Simulation summary

Crystal, Space group, System, Functional, Remark, Calculated lowest direct bandgap [eV], measured
triclinic ordered Mo0.75W0.25O3, P1, "(001) biaxial strain, ε = -1.5%", PBEsol, -, 1.646, -
alpha-quartz germanium(IV) oxide, -, "(0001) biaxial strain, ε = +1.5%", DD-RSH-CAM, -, 8.047, "unstrained GeO2 (hexagonal, quartz type, P3121): band gap = 6.6 eV"
orthorhombic As2OS2, Cmc21, -, HISS, -, 2.270, -
tetragonal Cd3BeS4, I-42m, fixed BeCd3Se4 cell, HISS+SOC, -, 2.680, -
Li2MgTiSe4, P2/m, on the lattice of Li2MgZrSe4, WC, doubtful: the gap is so narrow that the bands may be crossed or inverted, 0.143, -
trigonal Zn2CdTe3, P3m1, -, SCAN0, -, 2.575, -
triclinic Cu2TlCsBr3Cl, P1, "(001) biaxial strain, ε = -2.4%", HSE06, -, 4.021, -
rhombohedral MgRbAs3O6, R3, -, HSE06, -, 4.998, -